Q: What does r2SCAN+rVV10 give for one He atom in SiN:H (Si-rich, amorphous, H content 13 at.%, model Si₅₂N₅₆H₁₆) (at one cell's bottleneck, in a ring of 6 Si and 4 N atoms, centred 1.85 Å from the nearest atom of the undisturbed glass, closest contact He to N 2.12 Å, at the transition state) (remark: the glass is a bond-switching model)?
A: The q_Bader(He) is -0.05 e, the displacement of the most displaced atom of the amorphous host is 0.28 Å and the E_strain (glass) is 0.24 eV.

Q: What does rev-vdW-DF2 give for cleavage of AlH₃F* into AlH₂F* + H* on a D0₂₃ ZrAl₃(110) slab terminated by Al (remark: the saddle is mainly another motion than the bond's breaking)?
A: The Al-H separation at the saddle point for the dissociating bond is 1.91 Å, the magnitude of the imaginary frequency at the transition state in the rigid-slab approximation is 225 1/cm, the net charge on the adsorbate at the saddle point (Bader partitioning) is -1.66 e and the ΔZPE‡ (forward) is -0.04 eV.

Task: estimate the RPBE//r2SCAN+rVV10 result for the etch step (*F)(*P)(*PF)2InF2 → the surface without it + InF3(g) (InF3 leaving; once the site has reacted with 3 F2) on bare InP(110) (1.47 nm² cell) (remark: not checked against measurements; other bonds change too).
Answer: reaction energy with the separated products as the final state 1.10 eV and ΔE_des of the gaseous product 1.12 eV

Q: What does HSE06 on r2SCAN geometries give for a Ga atom (bonded to 4 O; 2.53 Å from the defect) at an O vacancy with one H 4.4 Å away (charge -1; as H on metal; the missing O was bonded to 3 In; the metals nearest to the vacant site are In at 1.5 Å, In at 2.2 Å, Ga at 2.5 Å, In at 2.7 Å and In at 3.5 Å) in amorphous In-Ga-Zn oxide (In:Ga:Zn = 3:1:2) (remark: such values missed their lab check; a learned potential made the glass; it may ionize in a larger cell; metals trap two of the electrons, and in HSE06 such forms are almost never as stable as charge +1; includes a lasting rearrangement of the glass)?
A: The nuclear quadrupole coupling constant C_Q of ⁷¹Ga is 29.1 MHz.

Q: What does r2SCAN ΔSCF on r2SCAN+rVV10 geometries give for a C atom (bonded to H and 2 C, and to Ru of the surface; one of 2 alike) of intact adsorbed HfCp2Me2 on bare Ru(0001) surface (coverage = 0.99/nm2) (remark: its lab check passed, but had no case like this; partly dissociated, with a bond stretched by over 18%)?
A: The C 1s binding energy (referenced to the Fermi level, calibrated to one measured line) is 284.10 eV.

Q: What does HSE06 at r2SCAN's lattice give for the complex formed by N at the O position and Sc at the Hf position (N_O–Sc_Hf) in hafnium zirconate (Pc) (polar o-phase, alternating Hf/Zr (001) layers, q = +3, 3-coordinate O site, defect point group C1)?
A: The interatomic distance d_N–O from the defect N, averaged over 2 adjacent O atoms is 1.340 Å.

Task: estimate the r2SCAN molecular dynamics result for the recoil ejection of HfCl4 from the surface of initially bare amorphous HfO2, then modified (O replaced by 2 Cl: 2.5 per nm²) (kick along the outward normal to the group HfCl4 as a whole with ligands that it shared with its neighbours, which has 2 Hf-O and 4 Cl-Hf bonds to the surface and whose Hf lies 2.38 Å below the highest atom, 1.19 nm² cell at 0 K) (remark: not checked against measurements; a learned potential made the glass).
Answer: estimated outward kinetic energy Ek retained by HfCl₄ after ejection by a recoil of 13.59 eV 1.09 eV and estimated outward kinetic energy Ek retained by HfCl₄ after ejection by a recoil of 20.18 eV 6.97 eV

Task: estimate the LDA + Kubo-Greenwood on PBEsol geometries result for a random distribution of silicon vacancies in dicobalt silicide (Pnma) (3.1 defects per 100 total sites or 9% of Si sites, initial moments parallel, no phonons, isotropic average, spin-up and spin-down conductivities summed) (remark: may be somewhat high, as the method gives the perfect crystal a resistivity too; spin mixing could raise it; unreliable and perhaps mostly an artifact, as the method gives even the perfect crystal a sizable resistivity; the host has few or slow carriers, so it may be off severalfold; any ferromagnetism of this host is weak, and may not be real).
Answer: residual (zero-temperature) resistivity 100 μΩ-cm and residual resistivity per unit defect concentration 32 μΩ cm per % of sites

Q: What does r2SCAN-D4//ωB97X-D3(BJ) give for the gas-phase dissociative ionization e⁻ + AsCl2(NiPr2) → AsCl(NiPr2) + Cl⁺ + 2 e⁻ (remark: not checked against measurements)?
A: The reaction threshold energy from thermochemistry at 0 K is 16.34 eV.

Q: What does HISS give for the complex formed by Bi at a substitutional site and interstitial Cl (Bi_Si–Clᵢ) in elemental silicon (spin state with total moment 1 μB for defect charge +1 and 0 μB for defect charge 0) (remark: it has rearranged away from the named sites; one charge is never the lowest (negative U); the pair isn't bound at some charges)?
A: The mass-weighted displacement ΔQ between charge states +1 and 0 is 3.98 amu^½ Å and the peak atomic displacement for the +1/0 charge-state pair is 0.42 Å.

Task: estimate the rev-vdW-DF2 result for the band of the bend of OH bonded to Si (mixed with the C-C stretch of CH3 bonded to C; the lower in wavenumber of 2 such; 2 modes per cell) at the reacting site after the step O-SiMe3* + SiH2(NEt2)2 → O-SiH2(NEt2)* + SiMe3(NEt2) (earlier: SiMe3(NMe2) binds at O-H and loses NMe2 as HNMe2) on OH-terminated α-cristobalite SiO₂(101) with 4.9 single Si-OH groups per nm² (1.6 nm² per periodic cell) (remark: not checked against measurements; the product may have lower forms).
Answer: integrated IR absorption intensity per cell, polarised along the surface normal 48 km/mol

Task: estimate the r2SCAN + transition-state theory with a kT/h prefactor result for an ordinary Si-Si bond in the interfacial region of SiO₂ on relaxed Si₀.₂₅Ge₀.₇₅(001) (0.7 Å into the Si0.25Ge0.75 from interface 2, total charge 0, reaction: Si-Si + H2O → Si-OH + H-Si) (remark: one path at one site in one model; the bonds that change differ from those named; the reactants have a lower arrangement; not checked against measurements).
Answer: log10 of the ZPE-corrected forward rate constant in s⁻¹ at 125 °C -6.7 and log10 of the ZPE-corrected forward rate constant in s⁻¹ at 400 °C 1.5

Task: estimate the r2SCAN on r2SCAN+rVV10 geometries result for reacted HBr (split into Br (on Zn) and H (on S)) on bare zinc-blende ZnS(110) (coverage = 0.82/nm2) (remark: other products may be lower).
Answer: vacuum level with the adsorbate relative to that of the adsorbate-free surface 0.31 eV

Task: estimate the HSE06 result for the complex formed by Ga at the Al position and Ga at the Al position (Ga_Al–Ga_Al) in α-aluminium oxide (charge +1, spin 1/2, about C1 symmetry, nucleus: Ga with 6 O at 1.87 to 2.15 Å, part of the defect, 2.15 Å from the atom with the most spin) (remark: the isotropic part lacks core polarization).
Answer: ⁶⁹Ga A-tensor eigenvalue of least magnitude -16.7 MHz, gallium-69 hyperfine parameter along the principal axis of second-strongest coupling -17.5 MHz and ⁶⁹Ga A-tensor eigenvalue of largest magnitude -17.8 MHz

Q: What does ωB97M-V//r2SCAN+rVV10 give for the reaction Y* + 3 HCl(g) + 2 THF(g) → Y vacancy holding 3 H + YCl3(THF)2(g) at a top Y atom (originally bonded to 5 O) on bare bixbyite Y₂O₃(111) surface (1.94 nm² slab cell) (remark: not checked against measurements)?
A: The overall ΔE per removed atom is -2.94 eV.

Q: What does HSE06 give for Be on Al's site next to S on N's site in wurtzite AlN (P63mc) (charge +1, spin 1/2, about Cs symmetry, nucleus: N with 3 Al at 1.90 Å, with the most spin)?
A: The nitrogen-14 hyperfine interaction tensor eigenvalue closest to zero is -12.6 MHz, the intermediate-magnitude principal value of the ¹⁴N hyperfine tensor is -12.6 MHz, the largest-magnitude principal component of the nitrogen-14 hyperfine interaction is 92.1 MHz and the core-polarization contribution to the ¹⁴N isotropic hyperfine coupling constant is -34.7 MHz.

Task: estimate the r2SCAN+rVV10 result for a single Co adatom on one layer of pseudomorphic Rh on Ir(111) (remark: this method missed its lab check on metal adatoms; the added element's arrangement is assumed).
Answer: adatom adsorption energy E_ads (gas-phase atom as zero, negative if bound) -3.849 eV

Q: What does r2SCAN+rVV10 give for a surface N atom (bonded to 4 Ta, and to Si of the adsorbate; 0.4 Å above the adsorbate-free surface's top heavy atom) beside reacted SiMe3(OMe) (split into C3H9Si (on N) and CH3O (on Ta)) on distorted cubic TaN(100) without adsorbates (coverage = 0.65/nm2) (remark: the thin slab distorts; the surface is metastable, as it has a lower form; other products may be lower)?
A: The minimum N–Ta bond length is 2.20 Å, the longest N–Ta bond length is 2.37 Å and the length of the N-Si bond to the adsorbed species is 1.77 Å.

Task: estimate the r2SCAN+rVV10 result for ZrO₂ in space group Pca2₁ (No. 29) ((101) orientation, -2% biaxial strain, uniform P reversal, SA pathway (O across the cation planes) via Pbcm) (remark: not checked against measurements).
Answer: activation barrier for ferroelectric switching 107.0 meV per formula unit, half the switched polarization along c 64.2 μC/cm2 and out-of-plane spontaneous polarisation 47.1 μC/cm2

Q: What does PBEsol ΔSCF on HSE06 geometries give for an O atom (bonded to 3 Al at 1.78 to 1.84 Å; 2.5 Å from the defect's centre; 5.3 Å into the amorphous Al2O3 from the interface) at an O vacancy (charge 0; 5.2 Å into the amorphous Al2O3 from the interface) in a stack of amorphous Al2O3 on amorphous SiO2 (remark: atoms' shifts narrowly missed their lab check; one small model of the interface)?
A: The O 1s CLS vs. the same atom with the defect absent is -0.26 eV, the O 1s core-level shift in the initial-state approximation, with respect to the same atom in the absence of the defect is 0.05 eV and the core-hole screening contribution to the O 1s shift with respect to the same atom in the absence of the defect is -0.31 eV.

Task: estimate the HSE06 result for Pca2₁ Hf₀.₅Zr₀.₅O₂ with 12.5% Eu on cation sites, compensated by vacancies on 3.12% of O sites (stress-free, one Hf₁₄Zr₁₄Eu₄O₆₂ SQS, monodomain, 1 = long axis, 3 = polarization direction with fluorite as the nonpolar reference) (remark: not checked against measurements).
Answer: e33 piezoelectric coefficient -0.63 C m⁻², e31 piezoelectric coefficient -0.49 C m⁻², e32 piezoelectric coefficient -1.07 C m⁻², e15 piezoelectric coefficient 0.11 C m⁻² and e24 piezoelectric coefficient 0.63 C m⁻²

Q: What does ωB97M-V//r2SCAN+rVV10 with a CCSD(T) cluster correction give for the reaction GeH4(g) + H* → GeH3* + H2(g) (exchange with a surface group; the molecule's Ge atom gives one of its own H atoms to the leaving group, and takes the surface's) at a surface Ge atom on H-terminated Ge(111) (in-plane supercell area 1.25 nm²) (remark: not checked against measurements)?
A: The activation barrier from the adsorbed state is 2.22 eV, the apparent barrier referenced to separated reactants is 2.06 eV, the reverse barrier height with respect to the products in their adsorbed state is 2.54 eV and the max(Ej − Ei) over all states i and later states j of the reaction path, including the desorbed state is 2.22 eV.

Q: What does r2SCAN give for the complex formed by Al at the Si position and B at the Si position (Al_Si–B_Si) in sinoite (disilicon dinitride oxide) (ground-state structure at each charge state q) (remark: not checked against measurements)?
A: The defect relaxation volume for q = 0 is -2.0 Å³.

Q: What does LAK on r2SCAN geometries give for an O atom (bonded to 4 In at 2.12 to 2.35 Å) in indium zinc oxide (amorphous, 5 In per 1 Zn) (non-defective cell, melt-quench realization 7) (remark: such values missed their lab check; a learned potential made the glass)?
A: The ¹⁷O quadrupole coupling constant (C_Q) is 1.86 MHz.

Task: estimate the ωB97M-V/SMD//B3LYP-D4 result for the reaction of the HF₂⁻ anion with Y(OH)₂(H₂O)–OY(OH)₂(H₂O) (model compound for Y₂O₃) that cleaves the Y–O linkage in water (plus 3 explicit H2O, etchant conc. 1 M, route beginning with attachment of the incoming group to the metal) (remark: this method missed its lab check; includes the metal's uptake of water; the metal may hold too few waters; forms with a further bridge, which can be much lower, were left out).
Answer: ΔE_elec of the reactant complex vs. separated reactants -185.4 kJ mol⁻¹

Task: estimate the rev-vdW-DF2 result for an ordered monolayer of the sulfonic acid C12H26O3S (R-SO3H → RSO3* + H*, R = dodecyl, H* on a surface anion) on bare (110)-oriented RuO₂ surface (remark: not checked against measurements; r2SCAN+rVV10's magnetism here may be an artefact; a small difference, which magnifies errors; at one density or more, without spin, though the layer may be magnetic).
Answer: differential reaction energy per molecule from 2.55 to 3.40 molecules/nm² (negative = favorable) -1.9 eV

Q: What does collision theory for hard spheres 5 Å across give for the abstraction reaction WCl₆ + GeH₃ → WCl₅ + GeH₃Cl in the gas phase (remark: not checked against measurements; no saddle was found, and the real rate may be far lower)?
A: The log10 of the upper-bound bimolecular rate constant in cm³/(molecule·s) at 100 °C (high-pressure limit) is -9.6, the log10 of the upper-bound bimolecular rate constant in cm³/(molecule·s) at 200 °C (high-pressure limit) is -9.5, the log10 of the upper-bound bimolecular rate constant in cm³/(molecule·s) at 300 °C (high-pressure limit) is -9.5 and the log10 of the upper-bound bimolecular rate constant in cm³/(molecule·s) at 400 °C (high-pressure limit) is -9.4.

Task: estimate the harmonic transition-state theory on r2SCAN+rVV10//rev-vdW-DF2 result for the dissociation of adsorbed (CH₃)₃CNH₂ into adsorbed CH₃C(CH₂)(CH₃)NH₂ and H on CH₂CHCHCH₂-precovered Mo(110) (1.8 CH₂CHCHCH₂ per nm²) (slab cell with a surface area of 1.12 nm²) (remark: the same calculation in rev-vdW-DF2 missed its lab check on clean surfaces' barriers; the layer has a lower arrangement that the search missed; may be too fast, as any rise to the separated fragments isn't counted).
Answer: log₁₀ of the forward rate constant kf (s⁻¹) at 200 °C 7.3, log₁₀ of the forward rate constant kf (s⁻¹) at 300 °C 8.1 and log₁₀ of the forward rate constant kf (s⁻¹) at 400 °C 8.8

Q: What does HSE06 give for interstitial Au (Auᵢ) in rhombohedral lanthanum aluminum oxide (R3̄c) (remark: the guest may have taken a host atom's site)?
A: The dNN(Au–Al) at q = -1 is 2.32 Å.

Task: estimate the LC-ωPBE-D3(BJ)/SMD//B3LYP-D4 result for the aqueous cleavage of the Si-N bond of Si(OSi(OH)3)(OH)2-NHSiH3 (a cluster model of nitride with silica on it) by H3PO4 with H3O⁺ (microsolvated by 3 additional H2O, c(preassociated etchant) = 1 mol/L, associative path) (remark: this method missed its lab check; ωB97M-V's Si-N barriers are far below those from measured etch rates).
Answer: Δ‡G at 25 °C (greatest increase from the reactants or any preceding local minimum) 26.9 kJ mol⁻¹ and log10 of the pseudo-first-order Eyring rate constant per bond in s⁻¹ at 25 °C and 1 mol/L preassociated etchant 8.1

Task: estimate the HSE06 result for the complex formed by Li at the Ga position and Sc at the Ga position (Li_Ga–Sc_Ga) in gallium(III) nitride (spin state with total moment 2 μB for defect charge 0 and 1 μB for defect charge -1) (remark: the spin is unsure).
Answer: (0/-) acceptor level above the valence band 0.62 eV and (0/-) acceptor level below the conduction band 2.60 eV

Q: What does PBEsol give for randomly located carbon interstitial defects (C_i) in cobalt disilicide (Fm3̄m) (defect-to-lattice-site ratio 2.9:100, initialized at the site selected by a machine-learned force field) (remark: the interstitials may not be on their most stable site; not fully relaxed)?
A: The typical nearest-neighbour C–C separation is 4.87 Å, the typical interatomic distance from carbon to the closest cobalt atom is 2.03 Å, the typical interatomic distance from carbon to the closest silicon atom is 2.01 Å, the typical nearest-neighbour Co–Co separation is 3.69 Å, the typical interatomic distance from cobalt to the closest silicon atom is 2.24 Å and the typical nearest-neighbour Si–Si separation is 2.59 Å.